Calculated properties

Crystal & Space group & Case & Functional & Remark & Result \\
\hline
fluorinated bixbyite Y2O3(111) (3.1 bridging F/nm²) after adsorption of 3.1 HF/nm² & - & removal of one surface atom as H2O(g), cell area 1.94 nm² & RPBE//r2SCAN+rVV10 & not checked against measurements; a rebuilt layer, which a real surface needn't reach; an upper bound & lowest removal energy found among the sites, with any ligands supplied by the surface 0.95 eV \\
a-SiO2 on a-InGaZnO4 & - & Ga atom (bonded to 5 O at 1.80 to 2.19 Å; 4.1 Å from the defect's centre; 0.9 Å into the amorphous InGaZnO4 from the interface) at C on O's site with added H (charge +7; 4.5 Å into the amorphous InGaZnO4 from the interface) in a stack & r2SCAN ΔSCF on HSE06 geometries & atoms' shifts narrowly missed their lab check; one small model of the interface; includes a wider rearrangement of the stack; an unsure alignment; atoms move off their sites & Ga 2p core-level shift relative to the same atom in the defect-free structure 1.46 eV \\
amorphous Ga-Zn-O with Ga:Zn = 1:5 & - & O atom (bonded to 1 Ga and 3 Zn at 1.85 to 2.24 Å), undefected host, quenched structure no. 3 & r2SCAN meta-GGA & such values missed their lab check; a learned potential made the glass & ¹⁷O quadrupolar coupling constant C_Q 3.47 MHz; EFG tensor asymmetry 0.22 \\
cubic AuAl2 intermetallic & Fm-3m & interstitial Br (Br_i) diffusion, p(HBr) = p(H2) = 1 bar, assuming a dilute solution and no compound formation & RPBE + harmonic transition-state theory on rescaled r2SCAN geometries and vibrations & not checked against measurements; the lowest interstitial has a host atom off its site, which may take a high barrier to reach; in the undisturbed crystal it would dissolve less, bind to vacancies much more strongly and perhaps move faster; the barrier differs much at the rougher settings that chose the path; reaching this path from the most stable site may cost more & log10 P (permeability in atoms/m/s, T = 100 °C) -39.4; log10 P (permeability in atoms/m/s, T = 400 °C) -14.1; log10 P (permeability in atoms/m/s, T = 800 °C) -2.4 \\
amorphous Ga-Zn oxide (Ga:Zn = 1:2) & - & Zn atom (bonded to 4 O; 3.91 Å from the defect) at an O vacancy holding one H (charge +1; as H on metal; the missing O was bonded to 4 Zn; nearest metals Zn at 1.7 Å, Zn at 2.0 Å, Zn at 2.2 Å, Zn at 2.7 Å and Zn at 3.2 Å) & HSE06 on r2SCAN geometries & such values missed their lab check; a learned potential made the glass & ⁶⁷Zn quadrupole coupling C_Q (eQV_zz/h) 25.4 MHz \\
zircon-type HfO4Si & - & Sn-on-Hf substitution, charge +1, spin 1/2, about C1 symmetry, nucleus: O with 1 Si at 1.61 Å, 1 Sn at 2.22 Å and 1 Hf at 2.26 Å, 2.52 Å from the atom with the most spin & DD-PBE0 on HSE06 geometries & - & ¹⁷O isotropic hyperfine coupling constant -3.36 MHz; ¹⁷O anisotropic hfi parameter (A∥ − a)/2 -8.25 MHz; oxygen-17 quadrupole coupling constant (QCC) 4.70 MHz; net spin within the atom's Voronoi cell 0.046 electrons \\
the reaction Cu(acac)2* → Cu(CH3C(O)CHC(CH2)O)(acac)* + H* on Al-terminated θ-CuAl2(001) precovered with 1.6 CH3CH(CH2)CH3 per nm² & - & 1.83 nm² cell, acac: acetylacetonate & harmonic transition-state theory on optB88-vdW//rev-vdW-DF2 & the same calculation in rev-vdW-DF2 missed its lab check on clean surfaces' barriers; the surface itself rearranges; a bond is so stretched that an adsorbate may be little more than its pieces; the layer rearranges into a lower form than its reference; an adsorbed state may be short-lived; it may split as it lands; counts from the reactant's rearranged layer; may be too fast, as any rise to the separated fragments isn't counted & log10 k_f(200 °C) in s⁻¹ 3.0; log10 k_f(300 °C) in s⁻¹ 4.5; log10 k_f(400 °C) in s⁻¹ 5.7 \\
amorphous phase of In-Ga-Zn-O with 3:2:1 cation stoichiometry & - & In atom (bonded to 5 O; 3.01 Å from the defect) at interstitial H (charge -1; as a hydroxyl; nearest metals Ga at 2.4 Å, In at 2.8 Å, In at 3.0 Å, In at 3.2 Å and Ga at 3.2 Å) & HSE06 on r2SCAN geometries & such values missed their lab check, which had only other elements; a learned potential made the glass; it may ionize in a larger cell; metals trap two of the electrons, and in HSE06 such forms are almost never as stable as charge +1; includes a lasting rearrangement of the glass & ¹¹⁵In quadrupolar coupling constant C_Q 103 MHz \\
amorphous phase of In-Ga-Zn-O with 1:3:2 cation stoichiometry & - & H atom (neighbours Ga at 1.60 Å (which has 3 O), In at 2.00 Å (4 O); nearest O at 2.51 and 2.65 Å) at an O vacancy holding one H (charge -1; as H on metal; the missing O was bonded to 2 In, 1 Ga and 1 Zn; nearest metals Ga at 2.1 Å, In at 2.2 Å, Zn at 2.2 Å, In at 2.4 Å and Zn at 3.2 Å) & LAK on r2SCAN geometries & such values missed their lab check, which had only other elements; a learned potential made the glass; it may ionize in a larger cell; metals trap two of the electrons, and in HSE06 such forms are almost never as stable as charge +1 & C_Q (e²qQ/h) of ²H 0.087 MHz; EFG tensor asymmetry 0.16 \\
corundum (Al2O3) & - & Tc-on-Al substitution, charge +1, spin 3/2, about C3 symmetry, nucleus: O with 3 Al at 1.86 to 2.01 Å and 1 Tc at 1.96 Å, 1.96 Å from the atom with the most spin, mean of 3 alike & DD-PBE0 on HSE06 geometries & - & ¹⁷O isotropic hyperfine coupling constant -1.92 MHz; ¹⁷O anisotropic hfi parameter (A∥ − a)/2 3.17 MHz; net spin within the atom's Voronoi cell 0.108 electrons \\
reaction SiH3N(CH3)2* → N(CH3)2* + SiH3* on Si-terminated IrSi(011) (axes b < a < c) precovered with 7.6 Si per nm² & - & A = 1.57 nm² & r2SCAN+rVV10//rev-vdW-DF2 & the same calculation in rev-vdW-DF2 missed its lab check on clean surfaces' barriers; the clean surface's value is doubtful & transition-state energy relative to that on the clean surface, both referenced to the gas phase 0.87 eV \\
MoOF4(ads) on NH-precovered Mo(110) with a NH areal density of 10.7 × 10^14 cm⁻² & - & A = 1.12 nm² & optB88-vdW//rev-vdW-DF2 & the same calculation in rev-vdW-DF2 missed its lab check on clean surfaces & chemisorption or physisorption energy (negative if bound) -2.61 eV \\
Si absorbed interstitially just under the (100) surface of Cu & - & 1.7 silicon atoms per nm², in the most stable of the sites lying 2.15 to 4.3 Å under the surface & r2SCAN+rVV10 on rescaled rev-vdW-DF2 geometries & the same calculation in rev-vdW-DF2 missed its lab check on pure metals; metastable, as a structure with a displaced host atom lies over 1 eV lower & absorption energy (Si taken from solid Si, negative if exothermic) 2.78 eV; energy relative to adsorbed Si 2.83 eV \\
3C-CSi & F-43m & Au-on-Si substitution, 3C polytype, charge -2, spin 1/2, about Cs symmetry, nucleus: C with 4 Si at 1.87 to 1.91 Å, 2.92 Å from the atom with the most spin, mean of 2 alike & PBEsol on HSE06 geometries & - & isotropic ¹³C hyperfine coupling constant 14.0 MHz; anisotropic ¹³C HFC A_aniso (A∥ = A_iso + 2A_aniso) 2.83 MHz; net spin within the atom's Voronoi cell 0.027 electrons \\
bare Rh(111) & - & band of the bend of CH bonded to two C and Ru (mixed with the C-C stretch of CH bonded to two C and Ru; the 4th highest in wavenumber of 6 such; 2 modes per cell) at the reacting site after the step RuCp2 → Ru(C5H5)* + C5H5*, 1.0 nm² cell & rev-vdW-DF2 & such values missed their lab check in r2SCAN+rVV10; the product may have lower forms & harmonic freq. (intensity-weighted avg.) 987 cm-1 \\
single-layer ZrS2 stacked on polar single-layer CuGaP2Se6 & - & cells: √3×√3 on 1×1, rotation: 30°, strained to fit: polar layer, its dipole: away from ZrS2, its contact side: without Cu & optB86b-vdW & not checked against measurements & E_v(ZrS2) − E_v(polar layer) -0.652 eV; valence band maximum of ZrS2 relative to the vacuum level below the polar layer -6.134 eV; conduction band offset ΔE_c (ZrS2 minus polar layer) -0.385 eV; conduction band edge E_c of ZrS2 with respect to the vacuum level beneath the polar layer -5.011 eV \\
product complex (PC) for the ligand exchange TiHF3(g) + AlH3(g) → TiH2F2(g) + AlH2F(g) & - & S = 0 & PBE0-D3(BJ)//ωB97X-D3(BJ) & not checked against measurements & enthalpy change from the free reactants at 298 K -95.3 kJ/mol \\
β-Si3N4 & P63/m & Si on N's site next to Si on N's site, charge -1, spin 1/2, on the N site with 3 Si at a mean 1.73 Å and the N site with 3 Si at a mean 1.73 Å, about C1 symmetry, nucleus: Si with 4 Si at 2.17 to 2.25 Å, part of the defect, 2.17 Å from the atom with the most spin & PBEsol on HSE06 geometries & this charge is never the stable one & net spin within the atom's Voronoi cell 0.036 electrons \\
OH-covered monoclinic HfO2(-111) (2.3 terminal OH nm⁻², 2.3 bridging OH nm⁻²) & - & band of the Hf-Cl stretch of Cl bonded to Hf (2 modes per cell) at the reacting site after the step O-HfCl3* + H2O → O-HfCl2(OH)* + HCl (earlier: HfCl4 binds at O-H and loses Cl as HCl), simulation cell of 1.3 nm² & DFT (PBEsol) & such values missed their lab check in r2SCAN+rVV10; the product may have lower forms; less sure, as it couples to atoms that were held & harmonic freq. (intensity-weighted avg.) 352 cm-1 \\
bixbyite In2O3 & - & pair made of a C-on-O substitution and an interstitial H atom, net magnetization 0 μB (q = +3), 1 μB (q = +2), metastable geometry for q = +3 & HSE06 hybrid DFT & it has rearranged away from the named sites; one charge is never the lowest (negative U); such energies were too low in their lab check & vertical absorption energy for exciting an electron from the defect at charge +2 to the conduction band 2.46 eV \\
gaseous SiMe2(NMe2)2 & - & name: bis(dimethylamino)dimethylsilane & binary-encounter-Bethe (BEB) theory on G0W0 levels//ωB97X-D3(BJ) & not checked against measurements & ⟨σ_ion v⟩ for Maxwellian electrons at kT_e = 2 eV 8.5e-16 m³/s; ⟨σ_ion v⟩ for Maxwellian electrons at kT_e = 3 eV 6.1e-15 m³/s; ⟨σ_ion v⟩ for Maxwellian electrons at kT_e = 5 eV 3.7e-14 m³/s; ⟨σ_ion v⟩ for Maxwellian electrons at kT_e = 10 eV 1.9e-13 m³/s \\
gaseous CF3CF=CHF & - & name: (Z)-1,2,3,3,3-pentafluoropropene & binary-encounter-Bethe (BEB) theory on G0W0 levels//ωB97X-D3(BJ) & not checked against measurements & ⟨σ_ion v⟩ for Maxwellian electrons at kT_e = 2 eV 5.3e-17 m³/s; ⟨σ_ion v⟩ for Maxwellian electrons at kT_e = 3 eV 6.2e-16 m³/s; ⟨σ_ion v⟩ for Maxwellian electrons at kT_e = 5 eV 5.9e-15 m³/s; ⟨σ_ion v⟩ for Maxwellian electrons at kT_e = 10 eV 4.5e-14 m³/s \\
hexagonal niobium nitride NbN & P-6m2 & vacancy-mediated migration of Be, substituting for Nb, as a complex with a vacant Nb site & r2SCAN meta-GGA & not checked against measurements; activation energies built on it missed their lab check & migration barrier within the (001) plane 2.76 eV; upper bound on the migration barrier for three-dimensional diffusion 2.94 eV; highest saddle-point energy for solute jumps, relative to the most stable solute–vacancy pair 0.83 eV \\
aluminum nitride AlN & P6_3mc & ordered alloy with Sb substituting for 1 of 8 N atoms, wurtzite, charge-neutral Al8N7Sb supercell, space group P3m1, (10-10)[-12-10] shear, other stress components relaxed & RPBE & - & Cauchy shear stress τ under 1.4% shear deformation 1.12 GPa; Cauchy shear stress τ under 3.5% shear deformation 2.78 GPa; Cauchy shear stress τ under 7% shear deformation 5.32 GPa; Cauchy shear stress τ under 10.5% shear deformation 7.31 GPa; Cauchy shear stress τ under 14% shear deformation 8.33 GPa; Cauchy shear stress τ under 16.2% shear deformation 8.36 GPa \\
one H2 molecule on free-standing pristine monolayer 1H-MoTe2 & - & - & RPBE-D3(0) on r2SCAN+rVV10 geometries & r2SCAN+rVV10 missed its lab check on the few such cases measured & adsorption energy E_ads in the physisorbed state (negative when bound) -0.062 eV \\
amorphous In-Zn oxide (In:Zn = 5:1) & - & In atom (neighbours O at 2.15, 2.23, 2.33, 2.34, 2.51 and 2.56 Å; H at 1.73 Å; nearest metal Zn at 3.29 Å; 1.73 Å from the defect) at an O vacancy with one H 2.8 Å away (charge -1; as H on metal; the missing O was bonded to 3 In; the metals nearest to the vacant site are In at 1.5 Å, In at 1.9 Å, In at 2.3 Å, In at 2.8 Å and In at 3.4 Å) & HSE06 ΔSCF on r2SCAN geometries & not checked against measurements; a learned potential made the glass; metals trap two of the electrons, and in HSE06 such forms are almost never as stable as charge +1; without the cell's charged background, about 0.2 eV higher per unit of positive charge & In 3d BE shift vs. mean In BE of the defect-free film -0.11 eV \\
low-density a-InGaZnO4 model with ρ = 4.75 g·cm⁻³ & - & Ga atom (bonded to 4 O; 3.88 Å from the defect) at an O vacancy with one H 4.1 Å away (charge +1; as H on metal; the missing O was bonded to 2 Ga and 1 Zn; the metals nearest to the vacant site are Zn at 2.0 Å, Ga at 2.5 Å, Ga at 3.3 Å, In at 3.6 Å and In at 3.7 Å) & HSE06 on r2SCAN geometries & such values missed their lab check; a learned potential made the glass; includes a lasting rearrangement of the glass; the sign means little, as η is near 1 & ⁷¹Ga C_Q 22.1 MHz \\
calcium-doped Hf0.5Zr0.5O2 in the polar Pca2_1 phase, Ca on 6.25% of cation sites with compensating V_O on 3.12% of O sites & - & (111) film, +2% biaxial strain, Hf15Zr15Ca2O62 SQS cell, homogeneous polarization switching via the tetragonal phase & HSE06 on r2SCAN+rVV10 geometries & not checked against measurements; the tetragonal structure is distorted; the reversed state isn't stable & barrier to reach the tetragonal phase 6.0 meV per formula unit \\
Co in place of one Ru atom 2.3 Å below the Ru(10-11) surface & - & - & r2SCAN+rVV10 on rescaled rev-vdW-DF2 geometries & the same calculation in rev-vdW-DF2 missed its lab check on pure metals; its moment differs between functionals, so its structure may too; a lower magnetic state may have been missed & substitution energy relative to bulk Ru and ferromagnetic bulk Co 0.62 eV \\
bare Pd(111) & - & Xe atom (bonded to Pd of the surface) of reacted XeF2 (split into Xe (on Pd) and 2 × F (on Pd)), coverage 0.95 per nm² & RPBE ΔSCF on r2SCAN+rVV10 geometries & its lab check passed, but had no case like this; other products may be lower & Xe 3d5/2 binding energy (referenced to the Fermi level, calibrated to one measured line) 669.67 eV \\
the gas-phase dissociative ionization e⁻ + CoEt(CO)4 → CoEt(CO)3⁺ + CO + 2 e⁻ & - & - & ωB97M-V//ωB97X-D3(BJ) & not checked against measurements; far from the other functionals; the double hybrid and the other functionals disagree & thermochemical threshold E_th(0 K) 7.66 eV \\
pristine TiN (100) facet & - & surface Ti atom (bonded to 5 N, and to Cl of the adsorbate; level with the adsorbate-free surface's top heavy atom; one of 3 alike) beside intact adsorbed GaCl3, adsorbed at a surface density of 0.86 × 10¹⁴ per cm² & PBEsol ΔSCF on r2SCAN+rVV10 geometries & its lab check passed, but had no case like this; partly dissociated, with a bond stretched by over 18%; its calibration, in a metal, may not carry over; at best metastable, as a reacted form is lower & Ti 2p3/2 binding energy (referenced to the Fermi level, calibrated to one measured line) 454.99 eV \\